DFT results

According to r²SCAN, tetragonal MgN$_2$Zr (space group I4$_1$/amd) (metal: Mg) has a reductive stability limit versus magnesium metal of 0.00 V, a Mg capacity of the first reduction step of 0 mAh/g, an oxidative stability limit versus magnesium of 1.12 V and a specific capacity for magnesium removal in the first oxidation step of 373 mAh/g.